Compound  Symmetry  Functional  Remark  K_0 [GPa]
Sc₃InSi₄O₁₄  No. 166  GGA-PBEsol  -  254
TiPdNiGa intermetallic  No. 216  GGA-PBEsol  -  183
HfTi₂PtAu₂Al₃  No. 38  PET-OMAD-S (machine-learned potential)  -  142
Ba₂Ag₆In intermetallic  No. 164  GGA-PBEsol  -  55
ordered TiIn₀.₅Al₀.₅  No. 123  MACE-MPA-0 (machine-learned potential)  -  110
double perovskite Ca₂AlNbO₆  -  GGA-PBEsol  -  183
Ti₅Ta intermetallic  No. 10  r2SCAN meta-GGA  -  125
CoNiCu₃ intermetallic  No. 160  EAM (force field)  -  135
aluminum gallium sulfide (Al₅GaS₆)  No. 8  PET-OMAD-S+D3(BJ) (machine-learned potential)  -  33
NiAs-type nickel polonide  -  DFT-LDA  -  106
RuSn₅Pb₃ intermetallic  No. 189  r2SCAN meta-GGA  -  54
lead cadmium selenide (Pb₂CdSe₃)  No. 71  r2SCAN meta-GGA  -  55
Mn2SSe2  R-3m  DFT-LDA  -  56
Cs₂HfBr₂Cl₃I  No. 42  r2SCAN meta-GGA  -  11
yttrium manganese aluminum germanide (Y₃MnAl₃Ge₂)  No. 189  GGA-PBEsol  not the ground state  94
strontium tin sulfide (SrSnS₂)  No. 31  SevenNet-l3i5 (machine-learned potential)  -  42
TiCu₅ intermetallic  No. 216  r2SCAN meta-GGA  -  158
Fe₄RhPd₄ intermetallic  No. 139  PET-OMat-S (machine-learned potential)  -  156
Ti4InBiN2  P-6m2  GGA-PBEsol  -  140
BaSrGe₄Sb₄  No. 10  N12  -  39
hafnium gallium nitride (Hf₃GaN₂)  No. 194  MACE-MPA-0 (machine-learned potential)  -  173
barium molybdenum tungsten oxide (Ba₂MoWO₆)  No. 225  PET-OMat-S (machine-learned potential)  -  144
ScAuGa intermetallic  No. 189  HSE06 hybrid DFT  -  114
Nb8Ru  I4/mmm  PET-OMat-S (machine-learned potential)  -  187